First-principles data

PBEsol gives TiFeB2 [P21/c] a DOS near EF (about ±0.4 eV) of 0.656 states/eV per atom, a degree of spin polarisation around EF of -22.44 % and a maximum spin magnetic moment on a single atom of 1.216 Bohr magnetons.

r²SCAN predicts that scheelite NbLuO₄ (remark: doubtful) has an electron effective mass of 2.32 m_0.

r²SCAN predicts that CsCrSb2S7 [C2] (spins 120° spiral) has a magnetization M of 0.0 μB per atom.

rVV10 gives SiH₃BrClF [Pnma] an E_form of -0.6 eV per atom.

r²SCAN gives Pu2Pt2Pb [P4/mbm] a magnetization M of 2.0 μB per atom.

EAM (force field) predicts that TaCu2Al5 [I4/mmm] (at 6 GPa) has an elastic constant C44 of 63.75 GPa, a Poisson's ratio (Hill) of 0.375, a longitudinal acoustic velocity (polycrystalline average) of 5.211 km/s, a polycrystalline transverse sound velocity of 2.330 km/s and a ΘD (elastic) of 319.8 K.

TASK predicts that CuCdAs [I4₁md] has a DOS near EF (about ±0.2 eV) of 0.279 states/eV per atom.

LDA gives Ir₆Ru₂Cr [C2/m] ((001) in-plane biaxial strain of +1.6%, no out-of-plane cell relaxation) a DOS near EF (about ±0.2 eV) of 0.967 states/eV per atom.

optB88-vdW gives Ga₂Ti₅ZrO₂ [Amm2] a DOS near EF (about ±0.2 eV) of 0.653 states/eV per atom.

mBJ predicts that CsAs₄N₃O₆ [P6/mmm] (under +1.8% shear between [11̄00] and [112̄0]) has an electron effective mass of 0.51 m_0.

r²SCAN gives Cu₃SrO₄ [Pm3̄n] an average volume per atom of 11 Å³/atom.

r²SCAN gives Mn₃SrO₄ [P4/mmm] an average volume per atom of 14 Å³/atom.